Calculated properties

Crystal  Symmetry  Case  Theory  Result
Ba2Ag2ThSe5 (barium silver thorium selenide)  No. 12  -  r2SCAN+rVV10  calculated E_g 1.3 eV
Cu4MnTe4  I-42m  -  r2SCAN+U  cell volume per atom 24 Å3/atom
intermetallic Li4In4Sn  No. 139  -  r2SCAN+rVV10  cell volume per atom 21 Å3/atom
intermetallic Ti3Co3Ga  No. 63  -  DFT-r2SCAN  formation enthalpy -0.3 eV per atom
Cu2MgIn2S5 (copper magnesium indium sulfide)  No. 8  -  DFT-HSE06  lattice contribution to the thermal conductivity at room temperature, maximum over all directions (Boltzmann transport, HSE06) 6.09 W m⁻¹ K⁻¹
MnAu5  Pmmn  (101) surface  DFT-r2SCAN  surface formation energy 1.1 J/m^2
ZnCu2B2O6  No. 14  -  Boltzmann equation in the hybrid HSE06  off-diagonal share of the lattice thermal conductivity at room temperature in an HSE06 BTE calculation 27.44 %; HSE06 average phonon linewidth-to-frequency ratio at room temperature 3.3 %
K3Ta(O2)4 (potassium tetraperoxotantalate(V))  No. 121  -  Miller's rule for second-harmonic generation (r2SCAN's χ⁽²⁾, scaled to HSE06's gap)  maximum phase-matched d_eff at 1064 nm 0.19 pm/V